Calculated properties

Sc at the Σ9 (221)[11̄0] symmetric tilt grain boundary in fcc Cu, solute in place of Cu, solute density per area 1.3 nm⁻² by r²SCAN => nearest-neighbor Sc-Cu distance (shortest) 2.47 Å, Bader charge of the Sc solute 1.58 e, grain boundary expansion relative to the clean boundary, measured along the boundary normal 0.06 Å